LiMoOCl2F3 (P-1, no. 2); r2SCAN+rVV10; E_form: -2.28 eV atom⁻¹
LuAgMgTe3 (R3m, no. 160); r2SCAN; ρ: 5.98 g cm⁻³; formation energy ΔEcp relative to the most competing phases: 29 meV/atom; cohesive energy of the solid: 3.61 eV atom⁻¹
columbite magnesium niobate; Boltzmann equation in r2SCAN; r2SCAN BTE coherent share of κ_lat at 300 K: 10.22 %; lattice thermal conductivity anisotropy ratio κ_max/κ_min at 300 K (BTE, r2SCAN): 1.65; lattice contribution to the thermal conductivity along the least conducting axis at 300 K, calculated by solving the BTE with the r²SCAN functional: 4.95 W/m-K; mean relative phonon linewidth at 300 K (BTE, r2SCAN): 1.66 %; average κL at 300 K (BTE, r2SCAN): 6.13 W/m-K; mean phonon thermal conductivity κph at 300 K and 20 nm grain size calculated with the r2SCAN functional: 2.9 W/m-K
ZrCoBi (F-43m, no. 216); strained cells' stresses (r2SCAN); longitudinal elastic stiffness given to AMSET: 224 GPa
Cs2TlSb3As4 (P212121, no. 19), (010) surface; r2SCAN+rVV10 (remark: perhaps lowered by a distortion); surface energy per unit area: 0.21 J/m2
Pt5Ga3 (Cmmm, no. 65), (110) surface, alternative termination; r2SCAN; surface energy per unit area: 1.34 J/m2
RbLi3Lu2O5 (Cmcm, no. 63); HSE06; E_form: -2.61 eV atom⁻¹
ZnSc4N3 (P63/mmc, no. 194); r2SCAN; ρ: 4.39 g cm⁻³; formation energy ΔEcp relative to the most competing phases: 68 meV/atom; cohesive energy of the solid: 5.66 eV atom⁻¹; electronic density of states at the Fermi level N(EF): 0.38 per eV per atom